With r2SCAN+rVV10, we obtain for LaThTe [I4/mmm, no. 139] a volumetric mass density of 8.86 g/cm^3, an atomisation energy per atom of 5.44 eV/atom and an electronic density of states at the Fermi level N(EF) of 0.604 per eV per atom.

With r2SCAN, we obtain for Nb5W [P4/mmm, no. 123] a volumetric mass density of 10.21 g/cm^3, an energy above the lowest-energy combination of other phases of 7 meV per atom, an atomisation energy per atom of 6.70 eV/atom and an electronic density of states at the Fermi level N(EF) of 1.17 per eV per atom.

With r2SCAN, we obtain for MoSi2-type Ti2Zn a volumetric mass density of 5.55 g/cm^3, an energy above the lowest-energy combination of other phases of -5 meV per atom, an atomisation energy per atom of 3.79 eV/atom and an electronic density of states at the Fermi level N(EF) of 0.90 per eV per atom.

Calculations on AlNb(CN2)4 [P2/c, no. 13] with r2SCAN+D4 yield a volumetric mass density of 2.50 g/cm^3 and an energy above the lowest-energy combination of other phases of 132 meV per atom.

Calculations on MoO3·H2O [C2, no. 5] with r2SCAN+rVV10 yield a volumetric mass density of 3.70 g/cm^3, an energy above the lowest-energy combination of other phases of 12 meV per atom and an atomisation energy per atom of 4.79 eV/atom. In experiments on H2MoO4 (phase not stated), the density is 3.112 g/cm³.

With r2SCAN+rVV10, we obtain for KNa2Cu3P2 [R-3m] a volumetric mass density of 3.67 g/cm^3, an energy above the lowest-energy combination of other phases of -30 meV per atom and an atomisation energy per atom of 3.25 eV/atom.

Calculations on RbIn(OH)4 [C2] with PBEsol yield a volumetric mass density of 4.02 g/cm^3.

Calculations on Li2AlO2F [P-3m1, no. 164] with r2SCAN yield a volumetric mass density of 3.20 g/cm^3 and an energy above the lowest-energy combination of other phases of 1 meV per atom.

With r2SCAN+rVV10, we obtain for SbOBr [P21, no. 4] a volumetric mass density of 5.59 g/cm^3 and an atomisation energy per atom of 3.50 eV/atom.

Calculations on K2NbO2N [Cmc21, no. 36] with r2SCAN+rVV10 yield a volumetric mass density of 3.03 g/cm^3 and an atomisation energy per atom of 5.13 eV/atom.

With r2SCAN, we obtain for NaBi2InO6 [P21] a volumetric mass density of 7.98 g/cm^3, an energy above the lowest-energy combination of other phases of 30 meV per atom and an atomisation energy per atom of 3.91 eV/atom.

With r2SCAN, we obtain for Li2MgH4 [Cmmm, no. 65] a volumetric mass density of 0.99 g/cm^3 and an energy above the lowest-energy combination of other phases of 38 meV per atom.

With r2SCAN+D3, we obtain for BaGa3SCl3 [Pm-3m] a volumetric mass density of 3.54 g/cm^3 and an energy above the lowest-energy combination of other phases of 479 meV per atom.

With r2SCAN, we obtain for RbZnF3 [P63/mmc, no. 194] a volumetric mass density of 4.29 g/cm^3, an energy above the lowest-energy combination of other phases of 67 meV per atom and an atomisation energy per atom of 3.72 eV/atom.

Calculations on Y2Rh5Zn2 [R-3m, no. 166] with r2SCAN yield a volumetric mass density of 9.00 g/cm^3, an energy above the lowest-energy combination of other phases of 23 meV per atom, an atomisation energy per atom of 4.91 eV/atom and an electronic density of states at the Fermi level N(EF) of 0.66 per eV per atom.

With r2SCAN+D4, we obtain for MoO3 [P4/nmm, no. 129] a volumetric mass density of 4.24 g/cm^3. Experimentally, MoO3 (orthorhombic, Pnma) has a density of 4.692 g/cm³.

With r2SCAN, we obtain for BaAg2Cu2S3 [Cmcm] a volumetric mass density of 5.99 g/cm^3, an energy above the lowest-energy combination of other phases of 27 meV per atom and an atomisation energy per atom of 3.80 eV/atom.

Calculations on LuHI2 [R3m, no. 160] with r2SCAN+D4 yield a volumetric mass density of 6.92 g/cm^3 and an energy above the lowest-energy combination of other phases of 6 meV per atom.

Calculations on WOCl4 [I4, no. 79] with r2SCAN+D4 yield a volumetric mass density of 3.97 g/cm^3 and an energy above the lowest-energy combination of other phases of -35 meV per atom. Experimentally, it has a density of 3.95 g/cm³ (tetragonal).

With r2SCAN+rVV10, we obtain for K2TlAs5S9 [P1, no. 1] a volumetric mass density of 3.49 g/cm^3, an energy above the lowest-energy combination of other phases of 40 meV per atom and an atomisation energy per atom of 3.23 eV/atom.

With r2SCAN+rVV10, we obtain for RbAgZnS2 [P21/c, no. 14] a volumetric mass density of 4.86 g/cm^3, an energy above the lowest-energy combination of other phases of 28 meV per atom and an atomisation energy per atom of 3.23 eV/atom.

With r2SCAN+rVV10, we obtain for Ni4Bi13I6 [Immm, no. 71] a volumetric mass density of 8.48 g/cm^3, an energy above the lowest-energy combination of other phases of 1 meV per atom, an atomisation energy per atom of 2.86 eV/atom and an electronic density of states at the Fermi level N(EF) of 0.27 per eV per atom.

Calculations on RaPtO2 [Cmcm] with r2SCAN yield a volumetric mass density of 9.10 g/cm^3, an energy above the lowest-energy combination of other phases of 38 meV per atom and an atomisation energy per atom of 4.90 eV/atom.

Calculations on RbGeCl3 [P21/m, no. 11] with rev-vdW-DF2 yield a volumetric mass density of 2.89 g/cm^3 and an energy above the lowest-energy combination of other phases of -68 meV per atom.

With r2SCAN, we obtain for Re3N [P-6m2, no. 187] a volumetric mass density of 19.46 g/cm^3, an energy above the lowest-energy combination of other phases of -64 meV per atom, an atomisation energy per atom of 6.96 eV/atom and an electronic density of states at the Fermi level N(EF) of 0.42 per eV per atom.

Calculations on UOI4 [I4/m, no. 87] with r2SCAN+D4 yield a volumetric mass density of 5.58 g/cm^3 and an energy above the lowest-energy combination of other phases of 74 meV per atom.

Calculations on LaCuAsH [P3m1] with r2SCAN yield a volumetric mass density of 6.96 g/cm^3 and an atomisation energy per atom of 4.26 eV/atom.

Calculations on GaAlCl4 [P4/nbm, no. 125] with r2SCAN+D4 yield a volumetric mass density of 2.48 g/cm^3.

Calculations on HfMoSi [F-43m, no. 216] with r2SCAN yield a volumetric mass density of 8.73 g/cm^3, an energy above the lowest-energy combination of other phases of 1151 meV per atom, an atomisation energy per atom of 5.14 eV/atom and an electronic density of states at the Fermi level N(EF) of 0.67 per eV per atom.

Calculations on Li4Ca3Si2N6 [C2/m, no. 12] with r2SCAN yield a volumetric mass density of 2.87 g/cm^3, an energy above the lowest-energy combination of other phases of -28 meV per atom and an atomisation energy per atom of 4.53 eV/atom.

Calculations on CuSe [F-43m, no. 216] with r2SCAN+rVV10 yield a volumetric mass density of 5.95 g/cm^3, an atomisation energy per atom of 3.58 eV/atom and an electronic density of states at the Fermi level N(EF) of 0.79 per eV per atom. Measurements on CuSe (P63/mmc) find a density of 5.99 g/cm³ (298 K) and a cohesive energy of 603 kJ/mol (heats of formation).

Calculations on TiP2 [Pnma] with r2SCAN yield a volumetric mass density of 4.28 g/cm^3, an atomisation energy per atom of 4.70 eV/atom and an electronic density of states at the Fermi level N(EF) of 0.20 per eV per atom. Measurements on TiP2 (phase not stated) find a density of 4.272 g/cm³ (X-ray).